RPBE//r²SCAN+rVV10 predicts that the reaction O-SiMe3* + WF6 → O-WF5* + SiMe3F (inhibitor's displacement; following O-H* + SiMe3(NMe2) → O-SiMe3* + HNMe2; the grafted Si is bonded to one O of the surface) on SiO2(101) surface (α-cristobalite) bearing 4.9 OH/nm² as single silanols (A = 1.63 nm² per surface cell) (remark: not checked against measurements; a higher saddle may lie on the way) has an Ea from the adsorbed state of 3.21 eV, a transition-state energy relative to the separated reactants of 3.50 eV, a reverse barrier from the adsorbed products of 3.49 eV and an overall energy barrier including desorption (largest rise from any state to a later one) of 3.50 eV.

HSE06-D3(BJ)//r²SCAN+rVV10 predicts that the reaction H* + H* → H2(g) (recombinative desorption; both atoms leave one Ge atom) with both atoms from the first of two neighbouring top atoms that aren't dimerised (GeH-H and GeH-H) on H-terminated Ge(001)-(2×1) under −3.0% biaxial strain (A = 2.41 nm² per surface cell) (remark: r2SCAN+rVV10 missed its lab check on barriers) has an E_act of 1.73 eV and a reverse barrier from the adsorbed products of 0.71 eV.

r²SCAN+rVV10 gives the reaction MoO2Cl2 → MoO2Cl* + Cl* on TiN(100) (clean surface) (A = 1.16 nm² per cell) (remark: this method missed its lab check on barriers) an activation barrier relative to the adsorbed state of 0.91 eV and a transition-state energy relative to the separated reactants of -3.95 eV.

rev-vdW-DF2//r²SCAN+rVV10 gives the reaction N-H* + Mo(NMe2)4 → N-Mo(NMe2)3* + HNMe2 (Mo(NMe2)4 = tetrakis(dimethylamido)molybdenum) on β-Si3N4(0001) with mixed OH/NH termination (6.0 and 6.0 groups per nm², respectively) (A = 1.50 nm² per cell) (remark: r2SCAN+rVV10 missed its lab check on barriers; a higher saddle may lie on the way; an unconfirmed saddle; its electronic state is in doubt; the slab has a lower form) an activation barrier relative to the adsorbed state of 1.27 eV and a transition-state energy relative to the separated reactants of 0.47 eV.

HSE06-D3(BJ)//r²SCAN+rVV10 gives the etch step Cl(g) → Cl (on its neighbour Si), with the surface's Ge-Si (the named bond) parted (the first reaction of Cl• near the Ge-Si dimer bond of (*Si)2(*SiCl)GeCl; Ge in place of the reacting Si atom) on Si(100) 2×1 with both atoms of every dimer bearing one Cl (surface area of 1.18 nm² per cell) (remark: this method missed its lab check on barriers; another bond may react more easily; its electronic state is in doubt; semilocal DFT tends to lower or remove radicals' barriers; the etchant has already bound at the start; the path was followed in a higher electronic state; the saddle may be that of another motion) an E_act relative to an intermediate state of 0.67 eV.

RPBE//r²SCAN+rVV10 predicts that the reaction Zn (adatom) + In (top layer) → Zn (top layer) + In (adatom) (an adatom's exchange into the top layer) on bare InN(11-20) (A = 1.40 nm² per surface cell) (remark: not checked against measurements) has an E_act of 1.22 eV and an Ea,rev of 1.67 eV.

HSE06-D3(BJ)//r²SCAN+rVV10 gives the reaction SiH2Cl2(g) → SiH2Cl* + Cl* (dissociative adsorption; SiH2Cl goes to the C atom and Cl to the Si atom) at the two atoms of one dimer (bare Si and bare C) on otherwise H-covered Si(001)-2×1 (2.36 nm² cell) (remark: r2SCAN+rVV10 missed its lab check on barriers) an Ea from the adsorbed state of 0.03 eV, a transition-state energy relative to the separated reactants of -0.57 eV, an Ea,rev of 2.02 eV and an overall kinetic barrier (largest cumulative energy climb between any state and a later one) of 0.03 eV.

optB88-vdW//r²SCAN+rVV10 predicts that the reaction C4H4N* + H2 → pyrrole + H* at a full inhibitor layer of pyrrole (bound by pyrrole → C4H4N* + ½ H2; 4.0 per nm²) on bare copper(111) (A = 1.48 nm² per cell) (remark: r2SCAN+rVV10 missed its lab check on layers' densities and losses) has an activation barrier relative to the adsorbed state of 0.96 eV, a transition-state energy relative to the separated reactants of 0.86 eV, a ΔE_rxn (separated reactants → adsorbed products) of -0.60 eV, an overall reaction energy, separated reactants to separated products of 0.34 eV, a ΔEr for non-interacting reactants going to non-interacting products, with the surface annealed of 0.20 eV and a desorption energy of the gaseous by-product of 0.95 eV.